methylated amorphous SiO2 (a model of SiOCH), with 2.8 Si-CH3 and 1.4 OH per nm², carrying the product of O-H* + Ru(tmm)(CO)3 → O-Ru(CO)3(tmm·H)*, reaction Ru(CO)3(tmm·H)* + H2 → RuH(CO)3* + tmm·H2, 1.45 nm² cell by r2SCAN+rVV10 (remark: not checked against measurements; one patch of a glass that a learned potential made; the precursor's own reaction is doubtful; the slab may have a lower form) => activation barrier from the adsorbed state 1.19 eV, apparent activation energy relative to the separated reactants 1.12 eV, reaction energy to the adsorbed products, relative to the separated reactants -0.71 eV, overall reaction energy, separated reactants to separated products 0.77 eV, energy of the separated products relative to the separated reactants, with surface annealing 0.62 eV, desorption energy of the gaseous by-product 1.48 eV
(2×1)-reconstructed Si(100) carrying one F on every dimer atom, etch step (*Si)2(*SiF)SiF + HF(g) → (*Si)2SiF2 + *SiHF (HF breaking the Si-Si dimer bond), 1.18 nm² supercell by ωB97M-V//r2SCAN+rVV10 (remark: r2SCAN+rVV10 missed its lab check on barriers) => activation energy from the adsorbed state 1.57 eV, ETS relative to the separated reactants 1.26 eV, reverse activation energy 2.99 eV, overall barrier (largest rise from any state to a later one) 1.57 eV